DFT results

MgLaZn₂In in I4̄m2 was studied in HSE06 (remark: doubtful: it includes the strain energy of another functional's geometry), where its E_form equals -0.42 eV atom⁻¹.